{"compound": "TaHfC2", "space_group": "R-3m, rhombohedral", "system": "partner: TiN(001), face: (1 0 4)", "method": "r²SCAN", "r²SCAN work of adhesion W_ad with TiN(001) [J/m^2]": 2.99}